Simulation summary

r²SCAN+rVV10 predicts that SiHMe3 adsorbed on bare Ge(100), with buckled dimers (p(2×2)) (coverage 0.78 per nm², intact) has a shortest bond from adsorbate H to surface Ge of 1.81 Å, a largest change in Si-H bond length on adsorption of 0.070 Å and a largest change in Si-C bond length on adsorption of -0.016 Å.